Simulation summary

Task: estimate the HSE result for the point defect Pt_Ru in a sheet of RuI3 (1-in-8 replacement) (remark: doubtful: the cell isn't fully relaxed).
Answer: calculated largest eigenvalue gap in the neighborhood of the Fermi level 0.777 eV and calculated electronic gap between occupied and empty levels 0.176 eV

Task: estimate the HISS result for Hg substituting for Ga in HfTi2Ga2 (space group P4/mbm) (12.5% Hg) (remark: doubtful: the cells may differ in a second way, such as a distortion that only some of them made, so their differences needn't come from the stated change).
Answer: N(E) within ~0.4 eV of EF 0.619 states/eV per atom

Task: estimate the PET-OMat-S (machine-learned potential) result for quaternary Heusler MnRhCoSn.
Answer: ΔEf -0.25 eV atom⁻¹

Q: What does r²SCAN give for Zr4FeGa (space group P4/mcc)?
A: The unit-cell edge length a is 6.484 Å, the c-axis lattice parameter is 5.646 Å, the calculated density is 6.861 g/cm³, the average nearest-neighbour interatomic distance is 2.699 Å and the minimum interatomic distance is 2.674 Å.

Q: What does GGA-PBEsol give for PdAuCu2Sn2 (space group Imma) (remark: doubtful: two programs disagree under PBEsol)?
A: The reflectance (589 nm) is 68.74 %, the extinction coefficient at 589 nm is 3.948 and the n at 193 nm is 1.005.

Task: estimate the GGA-PBEsol result for Ru2CoCu (space group P-6m2).
Answer: compression modulus 260 GPa

Task: estimate the r²SCAN result for the (001) surface of Ba3Si2As4 (space group C2/c) (6.5 Å thick film).
Answer: ionization energy 3.75 eV

Task: estimate the r²SCAN result for the (010) surface of BaCaCdAsBi (space group Cmc2_1) (9.3 Å thick film).
Answer: ionization energy 2.35 eV

Task: estimate the GGA-PBEsol result for YVOSe2 (space group C2/m).
Answer: N(E) within ~0.4 eV of EF 0.586 states/eV per atom, spin polarization P close to the Fermi level 92.45 % and largest atomic spin magnetic moment 1.752 Bohr magnetons

Task: estimate the r²SCAN-L result for the point defect Mn_V in SrVO2H (space group P4/mmm) (1-in-8 replacement) (remark: doubtful: it includes the strain energy of another functional's geometry).
Answer: ΔE_sub 1.19 eV

Q: What does HSE give for the (100) surface of Sn2HgS3 (space group I4/mmm) (7.9 Å thick film)?
A: The calculated direct band gap is 1.926 eV.

Q: What does SevenNet-l3i5+D3(BJ) (machine-learned potential) give for a neutral Se interstitial in BeZnSe2 (space group Cm) (32-atom cell, from the pure elements)?
A: The ΔEf is 1.91 eV.